First-principles data

Formula, Symmetry, Functional, Remark, Computed absorption edge offset above E_g [eV], Photon energy at which the direct absorption coefficient reaches 10 μm⁻¹ [eV], Optical absorption coefficient for vertical transitions at a wavelength of 589 nm [per μm], Maximum theoretical PV efficiency for a 0.5-micrometer-thick absorber (direct absorption only) [%]
K₅CmO₅, "C2/m, no. 12", r2SCAN shifted to the HSE06 gap, -, 0.44, 4.22, 6.0, 15.9
C₂₆H₂₀N₂O₂S₄, "P-1, no. 2", r2SCAN+rVV10 shifted to the HSE06 gap, -, 0.04, 2.27, 0.00, 17.7
Li₄Dy₃ScSe₈, "R-3m, no. 166", r2SCAN shifted to the HSE06 gap, 4f levels left out, 0.76, 3.42, 0.00, 5.3
Na2PaSb2Se6, C2/m, r2SCAN+rVV10 shifted to the HSE06 gap, -, 0.13, 3.04, 0.64, 15.7
EuAsO₂I, "P2₁/m, no. 11", r2SCAN shifted to the HSE06 gap, -, 0.02, 2.49, 0.00, 15.5
LiBi₂IrO₆, "P2₁/c, no. 14", r2SCAN shifted to the HSE06 gap, -, 0.17, 1.63, 42, 27.5
Ag₂Mg₃(AsO₄)₃, "C2/c, no. 15", r2SCAN shifted to the HSE06 gap, -, 0.13, 3.20, 0.00, 7.5
NaUI₄, "C2/m, no. 12", r2SCAN+rVV10 shifted to the HSE06 gap, -, 0.04, 4.94, 5.8, 22.5